Task: estimate the PBEsol+U result for orthorhombic Al1 O4 W1 [Cmmm].
Answer: electronic dielectric constant 4.76, ε_ion 17.3, optical refractive index 2.18, birefringence Δn 0.300, reflectance in the transparent region below the gap 0.138 and electronic contribution to the polarizability 8.07 Å³ per formula unit